Calculated properties

## LaMg2MnP3 (P63/mmc)
r2SCAN+rVV10 results
magnetic moment: 0.00 μB/atom

## AuBS2 (I-42d)
r2SCAN results
magnetic moment: 0.00 μB/atom

## ZrF4 (zirconium(IV) fluoride) (P21/c)
r2SCAN results
magnetic moment: 0.00 μB/atom

## Cu2MnTiO6 (P-3m1)
r2SCAN+U results
remark: the magnetic order is undecided
magnetic moment: 0.18 μB/atom

## AlNO4 (P-1)
r2SCAN+rVV10 results
magnetic moment: 0.00 μB/atom

## MgTa2N4 (Cc)
B3LYP results
magnetic moment: 0.00 μB/atom

## NbF (niobium monofluoride) (Cmmm)
r2SCAN results
magnetic moment: 0.00 μB/atom

## ZnInGeN3 (P21)
r2SCAN results
magnetic moment: 0.00 μB/atom